Computed values

crystal	case	functional	computed band gap [eV]
Mg4IrCu2	(0001)-oriented slab, thickness ≈ 14 Å, indices referred to the ordered cell	hybrid DFT (HSE06)	0.00